Simulation summary

HfSiO4 (I41/amd), C migration by the interstitial mechanism, path: the lowest for long-range travel along one line, charge +4 by PBEsol (remark: not checked against measurements) => migration energy barrier 1.91 eV
ferroelectric orthorhombic hafnium(IV) oxide, (Ti_Hf + Si_Hf) complex, charge -3, spin 3/2, about C1 symmetry, nucleus: Hf with 7 O at 2.09 to 2.19 Å, 3.91 Å from the atom with the most spin by HSE06 (remark: hardly checked against measurements for such a metal; a state with opposed spins is lower; the ground state is unsure; the electron may be partly the host's own; the isotropic part lacks core polarization) => ¹⁷⁷Hf Fermi contact hyperfine interaction 3.71 MHz, ¹⁷⁷Hf dipolar HFC A_dip (A∥ = A_iso + 2A_dip) 0.19 MHz
α-cristobalite SiO2(101) with 4.9 single silanols per nm², band of the umbrella of CH3 bonded to Si (3 modes per cell) at the reacting site after the step O-H* + SiMe3(NMe2) → O-SiMe3* + HNMe2, 1.6 nm² cell by PBEsol (remark: not checked against measurements; the product may have lower forms) => surface-normal component of the infrared intensity per cell 20 km/mol
amorphous multicomponent oxide with In, Ga and Zn cations in a mole ratio of 1:2:1, In atom (bonded to 6 O at 2.06 to 2.34 Å), non-defective cell, melt-quench realization 7 by HSE06 on r2SCAN geometries (remark: such values missed their lab check, which had only other elements; a learned potential made the glass) => quadrupole coupling constant C_Q of ¹¹⁵In 230 MHz
In-Ga-O in the amorphous phase (In:Ga at. ratio 1:5), O atom (bonded to 1 In and 3 Ga; to 1 In and 2 Ga without the defect; 3.67 Å from the defect) at interstitial H (charge -1; as a hydroxyl; nearest metals Ga at 2.6 Å, In at 2.7 Å, Ga at 2.8 Å, Ga at 3.1 Å and Ga at 3.2 Å) by r2SCAN (remark: such values missed their lab check; a learned potential made the glass; metals trap two of the electrons, and in HSE06 such forms are almost never as stable as charge +1; includes a lasting rearrangement of the glass) => oxygen-17 quadrupolar coupling C_Q -2.16 MHz, electric field gradient asymmetry parameter 0.41
In-Ga-O in the amorphous phase (In:Ga at. ratio 2:1), O atom (bonded to 4 In at 2.16 to 2.21 Å), non-defective cell, melt-quench realization 8 by HSE06 on r2SCAN geometries (remark: such values missed their lab check; a learned potential made the glass) => oxygen-17 quadrupolar coupling C_Q -2.05 MHz
polar o-HfO2 co-doped on the cation sublattice with Ba (3.12%) and Nb (6.25%), cell relaxed to zero stress, single Hf29Nb2BaO64 SQS, all units switched together through Pbcm, oxygen penetrating the cation planes by PBEsol (remark: not checked against measurements) => energy barrier to polarisation reversal, ΔEb 142.0 meV per formula unit, ΔE between final and initial polarization states, E_final − E_initial, with dopants kept on their original sites -1.1 meV per formula unit, spontaneous polarization Ps (half the switched charge along c) 67.1 μC/cm2
boundary diffusion of Mo along the commensurate (coincidence) Ir(111)/3C-SiC(111) interface, Si termination, lattices matched 4:3 by surface cells, in-plane rotation 30°, SiC lattice strained to fit by 1.9% and 1.9% by RPBE (remark: the same calculation in r2SCAN missed its lab check; an idealized interface) => migration energy of the Mo–vacancy pair on Ir sites along [-101] 2.84 eV, migration energy of the Mo–vacancy pair on Ir sites along [1-21] 2.84 eV
ScBr3 on Al/Sc-terminated Al3Sc(111) in the presence of preadsorbed CH3 (8.6 × 10¹⁴ cm⁻²), A = 1.16 nm² by r2SCAN+rVV10//rev-vdW-DF2 (remark: the same calculation in rev-vdW-DF2 missed its lab check on clean surfaces; the layer rearranges into a higher form than its reference, and a lower one may exist) => chemisorption or physisorption energy (negative if bound) -1.56 eV
ordered Hf0.5Zr0.5O2 (Pc), (Ga_Hf + Ga_Hf) complex, polar orthorhombic phase, Hf and Zr in alternate (001) planes, charge -1, spin 1/2, about C1 symmetry, nucleus: Hf with 7 O at 2.04 to 2.31 Å, 3.6 Å from the atom with the most spin by r2SCAN on HSE06 geometries (remark: this charge is never the stable one) => spin-up minus spin-down electron count in the atom's Voronoi cell 0.000 electrons
In-Zn-O in the amorphous phase (In:Zn at. ratio 2:1), O atom (of a hydroxyl; neighbours In at 2.17 Å (which has 6 O), In at 2.23 Å (6 O); H at 0.986 Å; 0.99 Å from the defect) at interstitial H (charge -1; as a hydroxyl; nearest metals Zn at 2.5 Å, In at 2.6 Å, In at 2.6 Å, Zn at 2.7 Å and In at 2.9 Å) by r2SCAN (remark: such values missed their lab check; a learned potential made the glass; it may ionize in a larger cell; metals trap two of the electrons, and in HSE06 such forms are almost never as stable as charge +1; includes a lasting rearrangement of the glass) => oxygen-17 quadrupolar coupling C_Q -5.02 MHz, electric field gradient asymmetry parameter 0.67
the reaction cyclo[C(O)CH2CH2CCHCH2CH2CH]* → cyclo[C(O)CCH2CH2CHCCH2CH2]* + H* on Pt(111) by harmonic transition-state theory on r2SCAN+rVV10//rev-vdW-DF2 (remark: the same calculation in rev-vdW-DF2 missed its lab check on barriers) => decadic logarithm of the forward rate coefficient in s⁻¹ at 200 °C 9.5, decadic logarithm of the forward rate coefficient in s⁻¹ at 300 °C 10.1, decadic logarithm of the forward rate coefficient in s⁻¹ at 400 °C 10.6, 300 °C reverse rate constant per site at unit coverages, log10(k/s⁻¹) 6.7
amorphous In-Ga-Zn oxide (In:Ga:Zn = 1:3:6), O atom (bonded to 2 Ga and 1 Zn; 3.94 Å from the defect) at interstitial H (charge +1; as a hydroxyl; nearest metals Ga at 2.4 Å, Ga at 2.5 Å, Zn at 2.6 Å, Zn at 2.7 Å and Ga at 2.9 Å) by r2SCAN (remark: such values missed their lab check; a learned potential made the glass) => oxygen-17 quadrupolar coupling C_Q 5.12 MHz, electric field gradient asymmetry parameter 0.51
single S atom interacting with a perfect free-standing monolayer of 1H-MoS2, at the TS for diffusion through the layer by r2SCAN+rVV10 (remark: bonds of the sheet break open; the guest pulls one of the sheet's atoms from its place; changing places with one of the sheet's atoms may be far easier) => distortion energy of the sheet 7.85 eV, net magnetic moment 0.00 Bohr magnetons
bare Rh(111), ordered monolayer of the thiol C10H5F17S (R-SH → RS* + ½ H2, R = 1H,1H,2H,2H-perfluorodecyl), 2.3 molecules per nm², 1 per cell by optB88-vdW on rev-vdW-DF2 geometries (remark: not checked against measurements; noisy by about 0.05 eV) => work function of the surface without the monolayer 5.47 eV
interstitial Bi in a-SiN:H with 20 at.% H, charge state +1, EF at midgap, averaged over the lowest-energy site of each cell by r2SCAN (remark: not checked against measurements; the glass is a bond-switching model; the guest binds to a flaw of the glass in some cells) => formation energy in the Bi-rich limit (bulk Bi reference) 2.63 eV, solution energy relative to a free bismuth atom 0.35 eV
interstitial O at the coincidence interface of Pnma NiSi(010) with Ta-terminated WC-type TaN(0001), one solute atom per 1.42 nm², matched at 5:19 surface cells, rotated by 7.4°, TaN strained by 3.5% and -3% by RPBE (remark: not checked against measurements; an idealized interface, with no sites tried inside the TaN) => segregation energy from its most stable form, which pushes one Ni off its site into an interstice, in bulk NiSi (negative if bound) (most stable site) -2.90 eV
wurtzite gallium mononitride, (H_i + Sc_Ga) complex, defect charge of +1 by r2SCAN (remark: such values missed their lab check) => N 1s ΔBE (initial state, defective minus perfect crystal, 2-atom average at 3.4 Å from the defect center) 0.47 eV
complex of RuOClF3 with TiCl3F formed when RuOF4 and TiCl4 exchange ligands in the gas phase, spin singlet by ωB97X-D3(BJ) => Ti–F separation for the bond created by the reaction 1.72 Å, Mayer bond order of the new Ti–F bond made by the reaction 1.10
an O vacancy near the interface of Al2O3 on Ge(001), 0.6 Å into the amorphous Al2O3 from interface 2, the lower (001) face of Ge against Al2O3, at a site bonded to 1 Al + 2 Ge by HSE06 (remark: one site in one model; one charge is only metastable; includes a wider rearrangement of the stack; not converged with the cell's size; this method missed its lab check) => 0/-2 CTL with respect to the VBM of Ge 0.86 eV, thermodynamic transition level (0/-2), energy below the conduction band minimum of Ge -0.19 eV, (0/-2) charge transition level above the a-Al2O3 VBM 3.11 eV, CTL (0/-2) depth below the a-Al2O3 CBM 2.32 eV
α-aluminum(III) oxide (R-3c), (N_O + Cl_O) complex, charge +1, spin 1/2, about C1 symmetry, nucleus: Cl with 4 Al at 2.15 to 2.32 Å, part of the defect, 2.61 Å from the atom with the most spin by r2SCAN on HSE06 geometries (remark: the isotropic part lacks core polarization; in a test radical the isotropic part was over 25% off the all-electron value) => ³⁵Cl isotropic hyperfine coupling constant 36.6 MHz, A_aniso(³⁵Cl) (A∥ = A_iso + 2A_aniso) 10.7 MHz
zinc-blende Si0.5Ge0.5 (F-43m), Pd_Si center, an ordered alloy, charge -1, spin 1/2, about C1 symmetry, nucleus: Ge with 3 Si at 2.36 to 2.40 Å and 1 Pd at 2.39 Å, 2.39 Å from the atom with the most spin by r2SCAN on HSE06 geometries (remark: not the lowest state that a search found; the ground state is unsure; sensitive to the k-mesh; rough, as it's sensitive to the k-mesh; the isotropic part lacks core polarization) => isotropic hyperfine coupling A_iso of the ⁷³Ge nucleus -24.9 MHz, ⁷³Ge dipolar hyperfine constant T (A∥ = a_iso + 2T) -4.36 MHz
Ga-Zn-O in the amorphous phase (Ga:Zn at. ratio 1:2), O atom (bonded to 1 Ga and 2 Zn; to 2 Ga and 2 Zn without the defect; 3.68 Å from the defect) at an O vacancy (charge +2; the missing O was bonded to 1 Ga and 2 Zn; nearest metals Zn at 1.8 Å, Ga at 1.9 Å, Zn at 2.2 Å, Ga at 3.1 Å and Zn at 3.4 Å) by LAK on r2SCAN geometries (remark: such values missed their lab check; a learned potential made the glass; includes a lasting rearrangement of the glass) => oxygen-17 quadrupolar coupling C_Q -4.73 MHz
adsorbed Ag monomer on compressively strained Ru(0001) (3%, biaxial) by transition-state theory on RPBE with r2SCAN+rVV10's prefactor (remark: not checked against measurements; only a scale, as the barrier is under 3 kT) => hopping rate per path in the easiest direction at 25 °C 1.5e+11 s⁻¹, hopping rate per path in the easiest direction at 100 °C 2.2e+11 s⁻¹, hopping rate per path in the easiest direction at 250 °C 3.5e+11 s⁻¹, hopping rate per path in the easiest direction at 400 °C 4.5e+11 s⁻¹